PBEsol run on PdAgSn2 (P-3m1), (11-20) surface, 10.4 Å film finished: γ_surf = 1.0 J/m2
PBEsol run on V3Mo2Ru (P4/mmm), (101) surface, 11.4 Å film finished: γ_surf = 3.3 J/m2